Relaxed structures from a DFT study of interstitial H near the interface of GeO2 on Ge(110)

They can include metastable forms and reference structures, such as a clean host or a free molecule. Learned potentials proposed many of the starting structures, and made any amorphous part.

A periodic cell (Ge254H9O142, charge +1), relaxed in HSE06:
405
Lattice="11.3532 12.0419 0 -11.3532 12.0419 0 -0.2367 0.3268 27.2834" pbc="T T T"
Ge -2.888 6.133 0.738
Ge -8.586 14.151 0.692
Ge 2.767 14.152 0.691
Ge -2.883 18.17 0.739
Ge 2.606 6.17 0.756
Ge -8.7 10.08 0.802
Ge -2.964 10.117 0.792
Ge 2.647 10.081 0.792
Ge 8.394 10.122 0.796
Ge -10.025 12.177 0.841
Ge 1.324 12.181 0.839
Ge 2.614 18.214 0.765
Ge 1.315 4.075 0.88
Ge -4.275 12.165 0.916
Ge 7.079 12.167 0.913
Ge -4.104 16.032 0.864
Ge 7.25 16.035 0.868
Ge 1.321 16.122 0.879
Ge -4.306 8.111 1.037
Ge 1.181 8.143 1.038
Ge 7.053 8.111 1.018
Ge -2.713 14.001 0.959
Ge 8.64 14.001 0.959
Ge 1.186 20.185 1.04
Ge 4.221 6.097 2.702
Ge -7.108 14.159 2.7
Ge 4.246 14.167 2.699
Ge 4.227 18.148 2.714
Ge -1.492 6.106 2.817
Ge -7.195 10.103 2.808
Ge -1.55 10.145 2.828
Ge 4.153 10.112 2.797
Ge -5.773 12.11 2.83
Ge 5.578 12.116 2.824
Ge -5.647 16.141 2.799
Ge 5.709 16.147 2.805
Ge -1.474 18.149 2.815
Ge -1.533 22.186 2.827
Ge -0.034 4.122 2.921
Ge -11.362 12.091 2.905
Ge -0.03 12.095 2.892
Ge -0.011 16.169 2.932
Ge -1.367 2.081 2.953
Ge -5.733 8.116 2.989
Ge -0.145 8.144 3.034
Ge 5.609 8.117 2.96
Ge -1.366 14.139 2.952
Ge -0.129 20.185 3.045
Ge 2.788 6.085 4.749
Ge -8.537 14.143 4.747
Ge 2.817 14.147 4.747
Ge 2.76 10.123 4.818
Ge -4.343 12.13 4.835
Ge 7.011 12.144 4.827
Ge -2.881 18.115 4.849
Ge 2.84 18.147 4.793
Ge 1.385 4.094 4.883
Ge -2.899 6.104 4.85
Ge 1.373 8.102 4.928
Ge 7.105 8.115 4.897
Ge -8.542 10.104 4.86
Ge -2.914 10.138 4.858
Ge 8.456 10.167 4.858
Ge -9.937 12.111 4.878
Ge 1.386 12.136 4.864
Ge -2.894 14.125 4.864
Ge 8.459 14.139 4.865
Ge -4.316 16.133 4.857
Ge 7.036 16.148 4.866
Ge 1.417 16.161 4.896
Ge 1.397 20.144 4.934
Ge -4.311 8.115 4.968
Ge 5.415 8.113 6.625
Ge 4.149 6.039 6.802
Ge -1.468 10.121 6.845
Ge 4.151 10.188 6.831
Ge -5.729 12.134 6.844
Ge 5.63 12.152 6.837
Ge -7.156 14.134 6.801
Ge 4.197 14.149 6.802
Ge 4.227 18.157 6.84
Ge -1.443 22.159 6.839
Ge -1.461 2.096 6.857
Ge -0.039 4.107 6.881
Ge -1.472 6.103 6.866
Ge -0.054 8.105 6.906
Ge -7.127 10.111 6.863
Ge -11.385 12.137 6.863
Ge -0.041 12.127 6.864
Ge -1.46 14.137 6.857
Ge -5.715 16.128 6.858
Ge -0.029 16.138 6.881
Ge 5.632 16.144 6.867
Ge -1.446 18.147 6.86
Ge -0.029 20.147 6.914
Ge -5.708 8.11 6.969
H 6.091 8.066 8.148
Ge -4.283 12.131 8.821
Ge 7.057 12.149 8.829
Ge -8.576 14.139 8.816
Ge 2.778 14.137 8.817
Ge 1.372 4.115 8.89
Ge -2.863 6.107 8.905
Ge 2.794 6.119 8.859
Ge 1.354 8.101 8.901
Ge -8.565 10.114 8.851
Ge -2.874 10.113 8.861
Ge 2.774 10.104 8.861
Ge 8.529 10.178 8.872
Ge -9.985 12.124 8.874
Ge 1.364 12.128 8.874
Ge -2.863 14.137 8.858
Ge 8.49 14.148 8.859
Ge -4.302 16.13 8.87
Ge 7.063 16.147 8.864
Ge 1.377 16.16 8.89
Ge -2.806 18.08 8.919
Ge 2.808 18.152 8.853
Ge 1.377 20.143 8.909
Ge -4.288 8.103 8.972
Ge 7.3 8.104 9.298
Ge -7.109 10.103 10.818
Ge 4.25 10.113 10.821
Ge -5.719 12.12 10.79
Ge 5.633 12.13 10.803
Ge -7.139 14.128 10.801
Ge 4.214 14.14 10.803
Ge 5.629 16.141 10.844
Ge -1.439 2.13 10.856
Ge -0.036 4.134 10.906
Ge 4.218 6.088 10.877
Ge -0.028 8.111 10.926
Ge -1.458 10.099 10.859
Ge -11.393 12.139 10.889
Ge -0.058 12.12 10.88
Ge -1.438 14.168 10.855
Ge -5.726 16.13 10.854
Ge -0.014 16.156 10.917
Ge 4.215 18.142 10.875
Ge -0.01 20.151 10.93
Ge -1.427 22.152 10.889
Ge -1.496 6.119 10.964
Ge -5.708 8.1 10.993
Ge -1.461 18.146 10.995
Ge 5.628 8.1 11.11
Ge -4.19 12.124 12.686
Ge 7.165 12.13 12.696
Ge -8.436 10.147 12.847
Ge -9.927 12.088 12.845
Ge 1.417 12.082 12.836
Ge -8.559 14.116 12.797
Ge 2.795 14.105 12.798
Ge -2.886 14.168 12.816
Ge 8.467 14.175 12.818
Ge 1.367 4.075 12.921
Ge 2.797 6.099 12.889
Ge 1.456 8.143 12.89
Ge -2.857 10.074 12.861
Ge 2.914 10.143 12.851
Ge 8.501 10.083 12.878
Ge -4.405 16.13 12.907
Ge 1.382 16.114 12.933
Ge 6.946 16.136 12.9
Ge 2.809 18.139 12.893
Ge 1.467 20.184 12.899
Ge -2.976 6.106 12.979
Ge -2.969 18.137 12.995
Ge -4.365 8.143 13.092
Ge 7.012 8.142 13.168
Ge -5.48 12.297 14.693
Ge 5.874 12.299 14.704
Ge -1.493 1.943 14.814
Ge -0.031 8.065 14.832
Ge -1.451 10.038 14.849
Ge -0.049 12.011 14.79
Ge -1.492 13.982 14.811
Ge -7.149 14.07 14.787
Ge 4.202 14.07 14.79
Ge -0.027 20.106 14.835
Ge -0.042 24.061 14.796
Ge -0.157 4.001 14.878
Ge -1.448 6.076 14.913
Ge -6.985 10.372 14.85
Ge 4.371 10.372 14.858
Ge -0.149 16.036 14.883
Ge -5.909 16.178 14.897
Ge 5.447 16.178 14.895
Ge -1.438 18.113 14.923
Ge -1.44 22.084 14.861
Ge 4.14 6.232 14.962
Ge 4.147 18.277 14.966
Ge 5.513 8.245 15.229
Ge -5.831 8.251 15.192
H -2.342 10.028 16.092
H 9.018 10.031 16.102
O -8.22 10.692 16.069
O 3.123 10.694 16.061
O -4.323 12.397 16.077
O 7.034 12.394 16.084
O -8.239 13.658 16.129
O 3.111 13.658 16.132
O -4.624 16.026 16.11
O 6.731 16.005 16.107
O 2.995 6.212 16.317
O 3.005 18.257 16.324
O 0.831 4.055 16.355
O 0.814 8.117 16.394
O -10.559 11.975 16.357
O 0.786 11.976 16.352
O 0.835 16.095 16.362
O 0.812 20.152 16.398
O -2.27 6.335 16.476
O -2.266 18.376 16.481
Ge -8.872 12.152 16.75
Ge 2.472 12.153 16.747
Ge -2.891 13.264 16.674
Ge 8.466 13.264 16.68
O 6.116 8.148 16.902
O -5.215 8.17 16.865
H -5.022 11.431 17.209
H 6.332 11.425 17.213
Ge 2.031 7.284 17.293
Ge 2.034 19.324 17.297
O -5.732 10.888 17.605
O 5.616 10.874 17.586
O -2.132 12.061 17.742
O 9.227 12.059 17.745
O -0.245 1.926 17.762
O -0.245 13.969 17.764
Ge -4.444 15.743 17.819
Ge 6.909 15.738 17.819
Ge 0.239 3.574 17.924
O -3.35 14.412 17.913
O 8.004 14.407 17.923
Ge 0.24 15.615 17.93
Ge -2.209 5.819 18.139
O 2.945 8.526 18.082
Ge -2.206 17.862 18.145
O 2.934 20.577 18.084
Ge -5.249 9.339 18.196
Ge 6.095 9.338 18.215
O -1.09 4.543 18.454
O -3.782 5.141 18.516
O 1.307 6.311 18.539
O -8.615 12.261 18.456
O 2.73 12.254 18.454
O -1.086 16.589 18.461
O -3.778 17.182 18.523
O 1.31 18.35 18.542
O -5.92 15.242 18.596
O 5.433 15.24 18.597
O -3.629 9.292 18.846
Ge -0.942 12.755 18.818
Ge 10.421 12.751 18.819
O 7.717 9.301 18.858
O 1.527 3.596 19.078
O 1.527 15.637 19.086
O -1.869 7.135 19.237
O -1.869 19.183 19.238
O 0.147 11.526 19.391
O 0.158 23.565 19.388
O 3.815 5.267 19.466
O 3.818 17.308 19.468
Ge 2.079 5.155 19.604
O -6.264 9.064 19.585
O 5.078 9.087 19.605
Ge 2.082 17.196 19.609
Ge -7.973 8.873 19.736
Ge 3.37 8.873 19.738
Ge -9.516 11.707 19.836
Ge 1.826 11.706 19.836
Ge -3.081 8.126 20.011
Ge -6.562 15.98 20.036
Ge 4.793 15.98 20.037
Ge -3.081 20.171 20.016
O -1.475 1.627 20.178
O -1.485 13.676 20.175
O -4.41 7.085 20.424
O -8.887 10.193 20.393
O 2.443 10.186 20.39
O -4.412 19.13 20.424
O 3.126 7.609 20.896
O 3.133 19.654 20.898
O -7.674 15.086 21.009
O 3.68 15.085 21.008
O -5.196 16.41 21.017
O 6.158 16.409 21.019
O -9.399 12.857 21.132
O 1.954 12.856 21.131
O 1.492 5.417 21.216
O 1.498 17.462 21.221
O -3.843 12.782 21.349
O 7.514 12.778 21.346
O -2.583 8.955 21.468
O -2.581 20.996 21.474
Ge -4.671 5.895 21.638
Ge -4.672 17.937 21.636
O -6.679 12.526 21.673
O 4.675 12.524 21.671
Ge -2.352 13.622 21.657
Ge 9.005 13.62 21.656
Ge -8.018 13.615 21.859
Ge 3.336 13.614 21.857
Ge 1.962 6.908 21.97
Ge 1.97 18.954 21.974
O -2.638 3.216 22.091
O -2.638 15.26 22.095
O 0.552 7.903 22.182
O -5.056 10.388 22.197
O 6.299 10.389 22.2
O 0.559 19.948 22.185
Ge -5.121 12.131 22.33
Ge 6.233 12.133 22.327
O -6.004 6.516 22.585
O 5.347 6.517 22.581
O -3.274 5.726 22.68
O -3.276 17.769 22.68
Ge -3.634 9.53 22.755
Ge 7.72 9.531 22.759
O -1.332 13 22.917
O 10.019 13 22.922
O 0.019 10.531 23.029
O 0.02 22.573 23.032
Ge -2.723 4.259 23.461
O 2.658 6.474 23.511
O -8.475 13.928 23.512
O 2.879 13.928 23.51
Ge -2.723 16.305 23.463
O 2.663 18.521 23.515
Ge 0.244 8.907 23.563
Ge 0.247 20.95 23.567
O -2.8 10.74 23.659
O 8.555 10.738 23.666
Ge -1.249 11.495 23.745
Ge 10.105 11.495 23.749
O -4.138 8.274 23.828
O 7.213 8.274 23.83
O -4.972 12.775 23.947
O 6.382 12.779 23.944
Ge -5.605 7.364 24.038
Ge 5.746 7.365 24.034
O -1.163 4.518 24.196
O -1.164 16.567 24.199
O -1.202 8.373 24.422
O -6.795 15.939 24.364
O 4.559 15.939 24.366
O -1.198 20.415 24.426
O -6.9 8.414 24.583
O 4.448 8.415 24.574
O -3.918 15.795 24.635
O 7.436 15.791 24.633
O 1.568 8.734 24.714
O 1.57 20.777 24.72
O 1.75 4.249 24.819
Ge -8.292 15.128 24.764
Ge 3.061 15.129 24.763
O 1.751 16.292 24.818
Ge 2.032 7.051 25.017
H -7.372 12.27 25.013
H 3.98 12.272 25.008
Ge 2.037 19.096 25.022
O 0.183 2.14 25.169
O 0.18 14.187 25.166
Ge -5.403 16.502 25.236
Ge 5.953 16.5 25.238
Ge 0.071 3.891 25.253
O -5.24 6.189 25.261
Ge -5.9 12.185 25.319
Ge 5.452 12.187 25.313
Ge 0.072 15.938 25.254
O -5.245 18.232 25.258
O 10.459 11.649 25.438
O -0.897 11.651 25.434
O 0.443 6.388 25.491
O 0.447 18.43 25.493
O -5.374 10.526 25.625
O 5.977 10.527 25.616
Ge -0.908 7.46 25.883
Ge -0.904 19.502 25.887
Ge -6.599 9.354 26.031
Ge 4.752 9.357 26.02
O -8.128 14.355 26.328
O 3.224 14.353 26.326
Ge -0.505 1.047 26.357
O -2.276 6.562 26.444
O 3.067 6.753 26.386
Ge -0.507 13.092 26.352
O -2.272 18.602 26.445
O 3.071 18.796 26.391
O -7.979 10.26 26.586
O 3.372 10.261 26.579
H -2.312 10.414 26.84
H 9.047 10.417 26.845
O -5.426 13.026 26.766
O 5.924 13.023 26.764
O -2.011 13.891 26.796
O 9.342 13.889 26.796
O -5.598 16.109 26.913
O 5.76 16.102 26.914
O -0.232 4.233 26.952
O -0.228 16.277 26.955
O -5.956 8.297 27.234
O 5.403 8.297 27.218
O -0.414 8.547 27.155
O -0.415 20.585 27.164

A periodic cell (Ge254H9O142, net moment 1 μB), relaxed in HSE06:
405
Lattice="11.3532 12.0419 0 -11.3532 12.0419 0 -0.2367 0.3268 27.2834" pbc="T T T"
Ge -2.894 6.131 0.743
Ge -8.592 14.152 0.697
Ge 2.762 14.152 0.696
Ge -2.886 18.173 0.742
Ge 2.601 6.167 0.758
Ge -8.704 10.079 0.808
Ge -2.971 10.118 0.796
Ge 2.645 10.082 0.789
Ge 8.394 10.118 0.798
Ge 1.318 12.181 0.839
Ge 2.611 18.215 0.77
Ge 1.305 4.075 0.882
Ge -10.03 12.177 0.852
Ge -4.28 12.167 0.919
Ge 7.071 12.161 0.913
Ge -4.112 16.037 0.866
Ge 7.246 16.031 0.872
Ge 1.317 16.123 0.886
Ge -4.311 8.11 1.04
Ge 1.178 8.143 1.036
Ge 7.043 8.111 0.997
Ge -2.723 14.009 0.956
Ge 8.632 13.993 0.958
Ge 1.182 20.184 1.046
Ge 4.215 6.099 2.7
Ge -7.112 14.162 2.704
Ge 4.242 14.164 2.704
Ge 4.224 18.147 2.72
Ge -1.495 6.106 2.818
Ge -7.198 10.105 2.813
Ge -1.554 10.145 2.827
Ge 4.147 10.11 2.792
Ge -5.776 12.113 2.834
Ge 5.575 12.113 2.827
Ge -5.651 16.145 2.804
Ge 5.705 16.145 2.809
Ge -1.487 18.151 2.826
Ge -1.546 22.182 2.839
Ge -0.018 0.043 2.913
Ge -0.049 4.112 2.919
Ge 5.607 8.117 2.931
Ge -0.045 12.105 2.888
Ge -1.379 14.146 2.949
Ge -0.019 16.174 2.938
Ge -1.38 2.073 2.953
Ge -5.738 8.116 2.992
Ge -0.148 8.144 3.034
Ge -0.136 20.185 3.049
Ge 2.779 6.075 4.745
Ge 2.749 10.134 4.811
Ge -4.343 12.135 4.837
Ge 7.008 12.133 4.833
Ge -8.543 14.143 4.752
Ge 2.81 14.146 4.751
Ge 2.835 18.148 4.798
Ge 1.374 4.092 4.873
Ge -2.9 6.103 4.852
Ge 1.376 8.102 4.922
Ge 7.045 8.116 4.887
Ge -8.547 10.104 4.864
Ge -2.915 10.141 4.86
Ge 8.436 10.143 4.866
Ge -9.942 12.112 4.885
Ge 1.373 12.14 4.853
Ge -2.899 14.134 4.867
Ge 8.453 14.131 4.869
Ge -4.319 16.144 4.864
Ge 7.036 16.145 4.869
Ge 1.412 16.161 4.902
Ge -2.902 18.141 4.856
Ge 1.391 20.144 4.94
Ge -4.311 8.116 4.969
Ge 5.425 8.114 6.674
Ge 4.145 6.066 6.776
Ge -1.464 10.122 6.844
Ge 4.144 10.164 6.801
Ge -5.73 12.141 6.846
Ge 5.619 12.131 6.838
Ge -7.152 14.146 6.801
Ge 4.201 14.138 6.801
Ge 4.227 18.155 6.843
Ge -1.461 2.093 6.859
Ge -0.039 4.104 6.88
Ge -1.468 6.103 6.865
Ge -0.05 8.106 6.903
Ge -7.126 10.115 6.865
Ge -11.393 12.127 6.87
Ge -0.041 12.131 6.862
Ge -1.46 14.141 6.858
Ge -5.726 16.15 6.859
Ge -0.035 16.148 6.887
Ge 5.631 16.139 6.868
Ge -1.463 18.152 6.872
Ge -0.038 20.147 6.919
Ge -1.46 22.154 6.853
Ge -5.709 8.111 6.97
H 6.252 8.091 8.084
Ge 2.806 6.121 8.844
Ge 2.786 10.104 8.845
Ge -4.277 12.137 8.819
Ge 7.066 12.129 8.822
Ge -8.573 14.143 8.814
Ge 2.781 14.134 8.814
Ge 1.378 4.122 8.887
Ge -2.861 6.105 8.902
Ge 1.363 8.101 8.897
Ge -8.566 10.115 8.852
Ge -2.872 10.115 8.859
Ge 8.548 10.165 8.911
Ge -9.981 12.13 8.877
Ge 1.37 12.122 8.871
Ge -2.863 14.148 8.86
Ge 8.489 14.137 8.86
Ge -4.294 16.149 8.863
Ge 7.068 16.142 8.862
Ge 1.382 16.156 8.894
Ge 2.807 18.152 8.854
Ge 1.375 20.144 8.912
Ge -4.284 8.103 8.969
Ge -2.787 18.089 8.956
Ge 7.394 8.102 9.429
Ge -7.104 10.106 10.816
Ge 4.259 10.101 10.812
Ge -5.715 12.124 10.786
Ge 5.639 12.123 10.795
Ge -7.131 14.136 10.798
Ge 4.222 14.132 10.799
Ge -5.719 16.138 10.846
Ge 5.632 16.138 10.841
Ge -1.429 2.129 10.853
Ge -0.032 4.135 10.901
Ge 4.227 6.099 10.868
Ge -0.023 8.111 10.919
Ge -1.452 10.099 10.856
Ge -11.368 12.149 10.905
Ge -0.053 12.122 10.875
Ge -1.426 14.173 10.852
Ge 0.014 16.149 10.935
Ge 4.22 18.14 10.873
Ge -0.014 20.152 10.932
Ge -1.403 22.171 10.898
Ge -1.49 6.12 10.96
Ge -5.704 8.101 10.99
Ge -1.44 18.129 11.002
Ge 5.653 8.1 11.113
Ge -4.183 12.128 12.681
Ge 7.17 12.123 12.691
Ge -8.433 10.149 12.844
Ge 2.92 10.142 12.842
Ge 1.425 12.081 12.83
Ge -8.539 14.128 12.802
Ge 2.816 14.095 12.804
Ge -2.88 14.174 12.809
Ge 8.471 14.17 12.812
Ge 1.375 4.08 12.916
Ge 2.807 6.102 12.884
Ge 1.462 8.143 12.884
Ge -2.851 10.077 12.858
Ge 8.51 10.078 12.872
Ge -9.902 12.106 12.852
Ge -4.399 16.138 12.901
Ge 1.409 16.101 12.943
Ge 6.953 16.134 12.895
Ge 2.817 18.138 12.894
Ge 1.473 20.182 12.893
Ge -2.971 6.106 12.976
Ge -2.962 18.144 12.988
Ge -4.358 8.144 13.087
Ge 7.013 8.144 13.179
Ge -5.473 12.3 14.686
Ge 5.882 12.285 14.7
Ge -1.485 1.938 14.807
Ge -0.024 8.065 14.827
Ge -1.443 10.038 14.845
Ge -6.979 10.375 14.841
Ge -0.04 12.012 14.784
Ge -1.482 13.985 14.803
Ge -7.132 14.082 14.79
Ge 4.221 14.06 14.793
Ge -0.02 20.106 14.829
Ge -0.028 24.06 14.793
Ge -0.152 4 14.871
Ge -1.443 6.076 14.91
Ge 4.371 10.36 14.853
Ge -0.137 16.039 14.881
Ge -5.9 16.192 14.893
Ge 5.456 16.175 14.89
Ge -1.434 18.113 14.917
Ge -1.431 22.086 14.856
Ge 4.149 6.248 14.96
Ge 4.158 18.277 14.964
Ge -5.824 8.255 15.187
Ge 5.54 8.25 15.246
H -2.331 10.027 16.09
H 9.04 10.033 16.105
O -8.202 10.695 16.074
O 3.137 10.693 16.07
O -4.314 12.393 16.07
O 7.047 12.374 16.081
O -8.224 13.663 16.132
O 3.128 13.659 16.139
O -4.614 16.05 16.11
O 6.74 16.01 16.106
O 3.004 6.215 16.319
O 0.795 11.984 16.348
O 3.022 18.258 16.33
O 0.835 4.055 16.351
O 0.819 8.12 16.392
O -10.546 11.979 16.358
O 0.837 16.102 16.368
O 0.82 20.149 16.395
O -2.262 6.332 16.478
O -2.251 18.375 16.485
Ge -8.859 12.156 16.746
Ge 2.482 12.154 16.746
Ge -2.885 13.267 16.663
Ge 8.473 13.255 16.672
O -5.207 8.182 16.863
O 6.103 8.165 16.938
H -5.009 11.437 17.206
H 6.338 11.435 17.222
Ge 2.038 7.288 17.289
Ge 2.043 19.325 17.293
O -5.715 10.905 17.624
O 5.624 10.908 17.633
O -2.131 12.066 17.738
O 9.235 12.055 17.744
O -0.237 1.925 17.765
O -0.242 13.975 17.77
Ge 6.917 15.732 17.814
Ge -4.437 15.75 17.814
Ge 0.247 3.573 17.919
O -3.347 14.415 17.903
O 8.005 14.397 17.916
Ge 0.244 15.621 17.934
Ge -2.201 5.814 18.139
O 2.946 8.53 18.088
Ge -2.197 17.866 18.148
O 2.935 20.581 18.085
Ge -5.242 9.347 18.195
Ge 6.09 9.36 18.239
O -1.079 4.543 18.459
O -3.771 5.131 18.52
O 1.313 6.315 18.537
O -8.607 12.264 18.455
O 2.727 12.253 18.456
O -1.075 16.598 18.479
O -3.767 17.182 18.531
O 1.32 18.354 18.543
O -5.913 15.248 18.591
O 5.44 15.239 18.595
O -3.623 9.291 18.849
Ge 10.425 12.75 18.817
Ge -0.946 12.761 18.817
O 7.714 9.317 18.883
O 1.539 3.597 19.07
O 1.536 15.639 19.087
O -1.866 7.13 19.24
O -1.868 19.192 19.24
O 0.14 11.532 19.395
O 0.163 23.563 19.387
O 3.821 5.27 19.471
O 3.826 17.31 19.47
Ge 2.083 5.157 19.599
O -6.26 9.066 19.582
O 5.069 9.105 19.628
Ge 2.089 17.199 19.608
Ge -7.968 8.875 19.734
Ge 3.363 8.877 19.745
Ge -9.512 11.708 19.831
Ge 1.82 11.709 19.835
Ge -3.08 8.122 20.012
Ge -6.557 15.98 20.033
Ge 4.798 15.978 20.034
Ge -3.081 20.175 20.024
O -1.473 1.623 20.179
O -1.495 13.681 20.173
O -4.41 7.082 20.423
O -8.881 10.196 20.392
O 2.427 10.186 20.394
O -4.412 19.132 20.426
O 3.119 7.611 20.901
O 3.138 19.659 20.901
O -7.667 15.082 21.004
O 3.685 15.083 21.005
O -5.192 16.408 21.016
O 6.16 16.406 21.021
O -9.399 12.858 21.129
O 1.95 12.859 21.13
O 1.49 5.415 21.209
O 1.507 17.464 21.22
O 7.512 12.775 21.343
O -3.847 12.781 21.352
O -2.584 8.949 21.471
O -2.581 20.99 21.488
Ge -4.671 5.894 21.639
Ge -4.672 17.937 21.636
O -6.682 12.519 21.677
O 4.67 12.52 21.669
Ge -2.356 13.622 21.657
Ge 9.002 13.615 21.654
Ge -8.017 13.614 21.858
Ge 3.334 13.614 21.856
Ge 1.954 6.904 21.97
Ge 1.975 18.956 21.974
O -2.643 3.211 22.089
O -2.642 15.258 22.1
O 0.541 7.896 22.182
O -5.057 10.385 22.196
O 6.299 10.389 22.203
O 0.559 19.947 22.183
Ge -5.124 12.128 22.332
Ge 6.23 12.133 22.325
O -6.004 6.516 22.584
O 5.342 6.513 22.576
O -3.274 5.722 22.68
O -3.278 17.769 22.681
Ge -3.635 9.527 22.755
Ge 7.716 9.53 22.768
O -1.331 12.996 22.91
O 10.014 12.996 22.923
O 0.013 10.526 23.031
O 0.011 22.569 23.029
Ge -2.727 4.253 23.46
O 2.648 6.468 23.509
O -8.481 13.927 23.509
O 2.876 13.931 23.507
Ge -2.728 16.305 23.467
O 2.665 18.523 23.516
Ge 0.236 8.901 23.564
Ge 0.242 20.946 23.565
O -2.804 10.74 23.657
O 8.55 10.737 23.676
Ge -1.252 11.494 23.746
O -4.141 8.272 23.829
O 7.203 8.27 23.832
Ge 10.102 11.492 23.754
O -4.977 12.772 23.949
O 6.376 12.79 23.938
Ge -5.609 7.363 24.04
Ge 5.733 7.362 24.03
O -1.167 4.509 24.192
O -1.169 16.568 24.201
O -1.211 8.37 24.422
O -6.801 15.932 24.364
O 4.555 15.94 24.367
O -1.202 20.409 24.424
O -6.904 8.414 24.583
O 4.433 8.416 24.555
O -3.925 15.792 24.635
O 7.43 15.788 24.63
O 1.561 8.727 24.711
O 1.568 20.778 24.716
O 1.743 4.245 24.815
Ge -8.299 15.124 24.765
Ge 3.056 15.13 24.763
O 1.745 16.292 24.811
Ge 2.023 7.044 25.016
H -7.378 12.269 25.012
H 3.972 12.287 25
Ge 2.035 19.097 25.024
O 0.181 2.135 25.172
O 0.173 14.189 25.164
Ge -5.411 16.499 25.237
Ge 5.949 16.498 25.24
O -5.255 18.228 25.25
Ge 0.065 3.886 25.254
O -5.243 6.187 25.259
Ge -5.907 12.183 25.322
Ge 5.444 12.195 25.306
Ge 0.068 15.94 25.256
O 10.464 11.646 25.439
O -0.903 11.655 25.434
O 0.432 6.384 25.483
O 0.445 18.429 25.487
O -5.381 10.523 25.623
O 5.964 10.531 25.585
Ge -0.916 7.457 25.884
Ge -0.906 19.499 25.888
Ge -6.604 9.352 26.035
Ge 4.743 9.361 26
O -8.138 14.351 26.329
O 3.216 14.357 26.327
Ge -0.507 1.044 26.364
O -2.284 6.56 26.444
O 3.058 6.745 26.381
Ge -0.513 13.096 26.355
O -2.271 18.595 26.446
O 3.066 18.799 26.393
O -7.984 10.258 26.589
O 3.367 10.262 26.571
H -2.323 10.411 26.84
O -5.433 13.025 26.766
O 5.916 13.019 26.761
O -2.019 13.896 26.792
O 9.338 13.886 26.794
O -0.239 4.232 26.95
H 9.053 10.425 26.851
O -5.608 16.111 26.913
O 5.756 16.101 26.915
O -0.23 16.278 26.955
O -0.416 8.546 27.15
O -5.957 8.292 27.231
O 5.416 8.288 27.169
O -0.411 20.586 27.158
